DFT results

r²SCAN run on Cu₂Ba in P6/mmm finished: interband imaginary permittivity ε″ at 3 eV = 7.8, interband imaginary permittivity ε″ at 5 eV = 3.1
r²SCAN run on Pt₂B in P6₃/mmc finished: interband imaginary permittivity ε″ at 3 eV = 12, interband imaginary permittivity ε″ at 5 eV = 7.3
r²SCAN run on Bi₂YF₁₁ in Ibam finished: interband imaginary permittivity ε″ at 0.5 eV = 16, interband imaginary permittivity ε″ at 0.75 eV = 12, interband imaginary permittivity ε″ at 1 eV = 6.8, interband imaginary permittivity ε″ at 1.25 eV = 1.0, interband imaginary permittivity ε″ at 1.5 eV = 0.23, interband imaginary permittivity ε″ at 2 eV = 0.04
r2SCAN+rVV10 run on Nd5Bi3 in P63/mcm finished: interband imaginary permittivity ε″ at 3 eV = 15, interband imaginary permittivity ε″ at 5 eV = 12
r2SCAN+rVV10 run on AlBiSe₂ in C2/c finished: interband imaginary permittivity ε″ at 0.5 eV = 0.32, interband imaginary permittivity ε″ at 0.75 eV = 0.18, interband imaginary permittivity ε″ at 1 eV = 0.60, interband imaginary permittivity ε″ at 1.25 eV = 1.4, interband imaginary permittivity ε″ at 1.5 eV = 2.5, interband imaginary permittivity ε″ at 2 eV = 9.1
r²SCAN run on Ca3YAl8 in P3m1 finished: interband imaginary permittivity ε″ at 3 eV = 16, interband imaginary permittivity ε″ at 5 eV = 5.7
r²SCAN run on NbFeB4 in P6/mmm finished: interband imaginary permittivity ε″ at 0.5 eV = 41, interband imaginary permittivity ε″ at 0.75 eV = 43, interband imaginary permittivity ε″ at 1 eV = 37, interband imaginary permittivity ε″ at 1.25 eV = 38, interband imaginary permittivity ε″ at 1.5 eV = 31, interband imaginary permittivity ε″ at 2 eV = 28
r²SCAN run on YSc3Rh4 in R-3m finished: interband imaginary permittivity ε″ at 3 eV = 6.4, interband imaginary permittivity ε″ at 5 eV = 12
r²SCAN run on TlLi in Cmce finished: interband imaginary permittivity ε″ at 3 eV = 7.2, interband imaginary permittivity ε″ at 5 eV = 2.9
r²SCAN run on PdZrHf in P4/nmm finished: interband imaginary permittivity ε″ at 0.5 eV = 30, interband imaginary permittivity ε″ at 0.75 eV = 35, interband imaginary permittivity ε″ at 1 eV = 39, interband imaginary permittivity ε″ at 1.25 eV = 28, interband imaginary permittivity ε″ at 1.5 eV = 29, interband imaginary permittivity ε″ at 2 eV = 29
r²SCAN run on IrRh₃Y₄ in P4/mmm finished: interband imaginary permittivity ε″ at 0.5 eV = 97, interband imaginary permittivity ε″ at 0.75 eV = 56, interband imaginary permittivity ε″ at 1 eV = 33, interband imaginary permittivity ε″ at 1.25 eV = 21, interband imaginary permittivity ε″ at 1.5 eV = 15, interband imaginary permittivity ε″ at 2 eV = 8.8
r²SCAN run on RhNiLaCa in Amm2 finished: interband imaginary permittivity ε″ at 3 eV = 14, interband imaginary permittivity ε″ at 5 eV = 4.5
r²SCAN run on Ti3CuN in Cmcm finished: interband imaginary permittivity ε″ at 0.5 eV = 36, interband imaginary permittivity ε″ at 0.75 eV = 38, interband imaginary permittivity ε″ at 1 eV = 30, interband imaginary permittivity ε″ at 1.25 eV = 31, interband imaginary permittivity ε″ at 1.5 eV = 29, interband imaginary permittivity ε″ at 2 eV = 18
r²SCAN run on TcZrSb in I4/mmm finished: interband imaginary permittivity ε″ at 3 eV = 18, interband imaginary permittivity ε″ at 5 eV = 12
r²SCAN run on TaHfY₂N₄ in P2/m finished: interband imaginary permittivity ε″ at 0.5 eV = 46, interband imaginary permittivity ε″ at 0.75 eV = 64, interband imaginary permittivity ε″ at 1 eV = 25, interband imaginary permittivity ε″ at 1.25 eV = 11, interband imaginary permittivity ε″ at 1.5 eV = 6.8, interband imaginary permittivity ε″ at 2 eV = 3.1
r²SCAN run on Ga₂AuSc in Cmcm finished: interband imaginary permittivity ε″ at 0.5 eV = 26, interband imaginary permittivity ε″ at 0.75 eV = 21, interband imaginary permittivity ε″ at 1 eV = 30, interband imaginary permittivity ε″ at 1.25 eV = 31, interband imaginary permittivity ε″ at 1.5 eV = 28, interband imaginary permittivity ε″ at 2 eV = 27